First-principles data

PBE+D3(BJ) gives Sb4Se3Te3 [P-1] a formation enthalpy of -0.18 eV per atom.